cubic strontium zirconium titanium oxide (Sr2ZrTiO6) in Fm-3m by MACE-MPA-0 (machine-learned potential) -> energy relative to the P4/mmm phase -14.03 meV atom⁻¹
InS, sheet, -1.2% uniaxial strain along a shortest lattice vector by AM05 -> E_vac − E_CBM 4.37 eV
aluminum antimonide (AlSb), under uniaxial strain of -0.8% in the [110] direction by HSE06 -> computed bandgap 1.79 eV; vs experiment: unstrained AlSb (F-43m): band gap 1.63 eV (300 K, bulk)
Fe4Ni in I4/mmm by vdW-DF-C09 -> magnetic moment 2.16 Bohr magnetons per atom; vs experiment: Fe0.8Ni0.2 (alloy): saturation moment per atom 2.22 μB
monoclinic Mg2SSe in Cm by PET-OMAD-S (machine-learned potential) -> volume 24.3 Å³ per atom
Al2GaP2As in Cm by GFN1-xTB (tight binding) -> GH 35.47 GPa, E_VRH 90.52 GPa, Voigt-Reuss-Hill Poisson ratio ν_VRH 0.276, theoretical Vickers hardness (Hv, empirical model) 5.356 GPa, longitudinal wave velocity of the polycrystalline aggregate 5.895 km s⁻¹, isotropic aggregate VS 3.279 km s⁻¹
orthorhombic hafnium titanium silicide (HfTi3Si4) in Pmmm by r²SCAN -> electronic DOS in a window of about ±0.2 eV centered on the Fermi energy 0.494 states/eV per atom
ZnPbSSe in P3m1 by rev-vdW-DF2 -> volume 28.4 Å³ per atom
tetragonal CoAl3 intermetallic in P4/mmm by PET-OMat-S (machine-learned potential) -> lowest zone-center optical phonon frequency (negative if imaginary) 70.27 cm-1
trigonal mercury zinc telluride (HgZnTe2) in P3m1 by GGA-PBEsol -> formation energy from the elements -0.24 eV per atom
trigonal barium strontium titanium oxide (Ba2SrTi3O9) in P3m1 by GGA-PBE -> a 5.693 Å, cell length c 7.013 Å, theoretical density 5.483 g/cc, mean nearest-neighbour (NN) spacing 2.056 Å, minimum first-shell distance around Ti 1.875 Å, longest Ti–neighbour distance in the first coordination sphere 1.888 Å
orthorhombic TiAl3 intermetallic in Pmm2 by LDA -> formation energy from the elements -0.27 eV per atom; vs experiment: TiAl3 (I4/mmm): formation enthalpy -146.44 kJ/mol (298 K)
orthorhombic hafnium tungsten oxide (HfWO5) in Pmn21, external pressure of 2.5 GPa by PET-MAD-S 1.6 (machine-learned potential) -> volume 14.0 Å³ per atom
tetragonal cobalt nickel silicide (CoNiSi4) in P4/mmm by GGA-PBEsol -> electronic DOS in a window of about ±0.2 eV centered on the Fermi energy 0.178 states/eV per atom, orientationally averaged unscreened plasma frequency 5.668 eV, ωp (basal plane) 5.792 eV, c-axis Drude plasma frequency 5.412 eV, ⟨ρλ⟩ (orientational average) 14.47 10⁻¹⁶ Ω m², ρ0λ within the basal plane 13.95 10⁻¹⁶ Ω m²
rhombohedral Al2AsSb in R3m by PET-OMAD-S (machine-learned potential) -> second-order elastic constant C44 28.49 GPa
SnGeO4 in Pmn21, -3% biaxial strain in the (010) plane, other dimensions held by GGA-PBE -> mean nearest-neighbour (NN) spacing 1.931 Å, minimum first-shell distance around O 1.882 Å, longest O–neighbour distance in the first coordination sphere 2.064 Å